First-principles data

Compound, System, Functional, Remark, Adsorption energy (negative if bound) [eV]
"Ge(NMe2)4 adsorbed on hydroxylated α-Al2O3(0001), with 15.3 bridging OH per nm²", "adsorbed without dissociation, 0.73/nm²", rev-vdW-DF2//r2SCAN+rVV10, not checked against measurements, -0.87
CH₂ adsorbate on the (101) surface of α-cristobalite SiO₂ with a single silanol coverage of 4.9 per nm², "adsorbed without dissociation, 0.61/nm²", RPBE-D3//r2SCAN+rVV10, "the same calculation in r2SCAN+rVV10 missed its lab check; at best metastable, as a reacted form is lower in r2SCAN+rVV10", -0.63
"HCl adsorbed on hydroxylated monoclinic HfO2(001), with 7.6 bridging OH per nm²", "coverage 0.95 per nm², intact", RPA+rSE@PBEsol//r2SCAN+rVV10, "not checked against measurements; at best metastable, as a reacted form is lower in r2SCAN+rVV10", -0.31
"H₂S on the Si(100)-(2×1):Cl surface, one Cl on every dimer atom", "adsorbed without dissociation, 0.85/nm²", RPA@PBEsol//r2SCAN+rVV10, not checked against measurements, -0.12